| Formula | Case | Functional | IAO charge on Ge [e] | Partial charge of the coordinated fluorine atom in the intrinsic atomic orbital basis [e] | Mean IAO fragment charge per aquo ligand [e] | IAO charge on the most positive H [e] |
|---|---|---|---|---|---|---|
| monocation [GeF(H2O)2]⁺ in water solution | singlet trigonal-pyramidal species | ωB97M-V/SMD//B3LYP-D4 with no outer waters | 1.10 | -0.60 | 0.25 | 0.454 |